DFT results

With Boltzmann transport at a constant relaxation time (r2SCAN's bands fitted to HSE06's, with spin-orbit coupling), we obtain for trigonal HfMoTe2S2 (P-3m1, #164) (temperature: 300, bands: hse06, doping: 20) a Seebeck coefficient with 10²⁰ holes per cm³ at 300 K from the bands alone of 116 μV/K, a conductivity mass with 10²⁰ holes per cm³ at 300 K of 1.14 mₑ, a complexity factor with 10²⁰ holes per cm³ at 300 K of 1.4, a peak power factor with holes at 300 K for 10 fs of 4.9 μW/(cm K²), a peak power factor with holes at 300 K for 10 fs along the best axis of 7.3 μW/(cm K²) and a ratio of the best axis's peak power factor with holes at 300 K to the worst axis's at that doping of 1000. Calculations on HfMoTe2Se2 (P-3m1) (temperature: 300, bands: hse06, doping: 20) with Boltzmann transport at a constant relaxation time (r2SCAN's bands fitted to HSE06's, with spin-orbit coupling) yield a Seebeck coefficient with 10²⁰ holes per cm³ at 300 K from the bands alone of 68 μV/K, a conductivity mass with 10²⁰ holes per cm³ at 300 K of 1.48 mₑ and a complexity factor with 10²⁰ holes per cm³ at 300 K of 0.4. Calculations on monoclinic Hf4Te3Se5 (Pm, #6) (temperature: 300, bands: hse06, doping: 20) with Boltzmann transport at a constant relaxation time (r2SCAN's bands fitted to HSE06's, with spin-orbit coupling) yield a Seebeck coefficient with 10²⁰ holes per cm³ at 300 K from the bands alone of 59 μV/K, a conductivity mass with 10²⁰ holes per cm³ at 300 K of 0.23 mₑ, a complexity factor with 10²⁰ holes per cm³ at 300 K of 2.7, a peak power factor with holes at 300 K for 10 fs of 7.5 μW/(cm K²), a peak power factor with holes at 300 K for 10 fs along the best axis of 17.0 μW/(cm K²) and a ratio of the best axis's peak power factor with holes at 300 K to the worst axis's at that doping of 368.1. With Boltzmann transport at a constant relaxation time (r2SCAN's bands fitted to HSE06's, with spin-orbit coupling), we obtain for orthorhombic Ba3Bi2O (Pbam, #55) (temperature: 300, bands: hse06, doping: 20) a Seebeck coefficient with 10²⁰ holes per cm³ at 300 K from the bands alone of 141 μV/K, a conductivity mass with 10²⁰ holes per cm³ at 300 K of 0.85 mₑ, a complexity factor with 10²⁰ holes per cm³ at 300 K of 1.7, a peak power factor with holes at 300 K for 10 fs of 6.7 μW/(cm K²), a peak power factor with holes at 300 K for 10 fs along the best axis of 18.2 μW/(cm K²) and a ratio of the best axis's peak power factor with holes at 300 K to the worst axis's at that doping of 19.8. With Boltzmann transport at a constant relaxation time (r2SCAN's bands fitted to HSE06's, with spin-orbit coupling), we obtain for trigonal Li2LaScCd2Sb4 (P-3m1, #164) (temperature: 300, bands: hse06, doping: 20) a Seebeck coefficient with 10²⁰ holes per cm³ at 300 K from the bands alone of 53 μV/K, a conductivity mass with 10²⁰ holes per cm³ at 300 K of 0.31 mₑ, a complexity factor with 10²⁰ holes per cm³ at 300 K of 1.4, a peak power factor with holes at 300 K for 10 fs of 2.7 μW/(cm K²), a peak power factor with holes at 300 K for 10 fs along the best axis of 3.3 μW/(cm K²) and a ratio of the best axis's peak power factor with holes at 300 K to the worst axis's at that doping of 2.5.